First-principles data

| Compound | Symmetry | Case | Theory | Remark | Result |
|---|---|---|---|---|---|
| carborundum | F-43m | nitrogen on the silicon sublattice at the Si-core Lomer dislocation, Burgers vector 1/2⟨110⟩, line along ⟨110⟩, glide plane (001), core structure: 5/7 ring, one defect per 12.3 Å of line | HSE06 on r2SCAN geometries | the same calculation in r2SCAN missed its lab check in Si; the crystal between the cell's cores is strongly sheared | binding energy to the dislocation (positive if they attract, charge +1) 3.06 eV; binding energy to the dislocation (positive if they attract, charge 0) 2.78 eV |
| elemental silicon | Fd-3m | Ru_Si at the 30° Shockley partial, Burgers vector 1/6⟨112⟩, line along ⟨110⟩, glide plane (111), core structure: glide set, with its core atoms paired along the line, one defect per 15.4 Å of line | r²SCAN | this method missed its lab check | binding energy to the dislocation (positive if they attract, Fermi level 0.14 eV above the valence band) 0.08 eV; binding energy to the dislocation (positive if they attract, Fermi level 0.73 eV above the valence band) 0.25 eV |
| gallium monoarsenide | F-43m | P_As at the Ga core of the 30° Shockley partial dislocation, Burgers vector 1/6⟨112⟩, line along ⟨110⟩, glide plane (111), core structure: glide set, with its core atoms paired along the line, one defect per 16.0 Å of line | r²SCAN | this method missed its lab check in Si | binding energy to the dislocation (positive if they attract, Fermi level 0.18 eV above the valence band) 0.11 eV; binding energy to the dislocation (positive if they attract, Fermi level 0.88 eV above the valence band) 0.07 eV |